compound & space group & case & functional & remark & result \\
\hline
CuFeS$_4$ & P2/m, No. 10 & - & r2SCAN+SOC & - & magnetic anisotropy constant 0.024 MJ/m³; magnetic anisotropy energy 0.013 meV per magnetic atom \\
K$_4$Au$_2$SbP & Amm2, No. 38 & - & r2SCAN+rVV10 & - & field gradient Vzz (Au) -52.6 ×10²¹ V/m²; field gradient's asymmetry (Au) 0.07; quadrupole coupling size (Au) 696 MHz; highest NQR line (Au) 348 MHz \\
amorphous Sb–Se (17 at.% Sb and 83 at.% Se) & - & - & r2SCAN+D3 & a learned potential made the glass; the network and its density may be an artifact of the potential & calculated gap without tail states 1.568 eV \\
La$_2$NiIr & P2$_1$/m, No. 11 & - & DFT (r2SCAN) & - & quadrupole coupling size (Ir) 314 MHz; highest NQR line (Ir) 171 MHz \\
SrBi$_2$O$_3$(TeO$_3$) & R3, No. 146 & - & DFT (r2SCAN) & - & rms displacement at 298 K (O, c) 0.158 Å; rms displacement at 298 K (O, perpendicular to c) 0.141 Å \\
CsPbBr$_3$ (cesium lead bromide) & P4/mbm, No. 127 & - & HSE06+SOC & - & undoped conductivity over relaxation time (600 K) 3.9e-06 ×10¹⁸ per Ω m s \\
W–Ni glass (62 at.% W and 38 at.% Ni) & - & - & DFT (r2SCAN) & a learned potential made the glass & Young's modulus 168.412 GPa \\
scheelite-type sodium pertechnetate & - & at 300 K & DFT (r2SCAN) & - & frequency below which heat is carried in 100 nm grains (50%) 73 cm-1; frequency below which heat is carried in 100 nm grains (90%) 909 cm-1 \\
SrCaNi & P21/m & - & r2SCAN+rVV10 & - & quadrupole coupling size (Ca) 2.06 MHz; highest NQR line (Ca) 0.411 MHz; field gradient Vzz (Ni) -0.66 ×10²¹ V/m²; field gradient's asymmetry (Ni) 0.51; quadrupole coupling size (Ni) 2.57 MHz; highest NQR line (Ni) 1.34 MHz \\
Sr$_5$In$_2$N$_4$ & Cmce, No. 64 & - & DFT (r2SCAN) & - & energy above hull 0.0 meV/atom; cohesive energy 3.67 eV/atom; states at Fermi level 0.17 per eV per atom; unenhanced Sommerfeld coefficient 4.4 mJ/(mol K²) \\
a-Al$_{0.7}$Ga$_{0.3}$O$_{1.09}$N$_{0.27}$–Ge interface & - & - & DFT (r2SCAN) & a learned potential made the glass; this method failed its lab check & insulator density 3.765 g/cm³; insulator's optical permittivity 3.297 \\
Ag2Cl8IrNa & P2/m, #10 & - & r2SCAN+rVV10 & - & sizes of spin moments (with spin-orbit coupling, Ir) 0.07 μB \\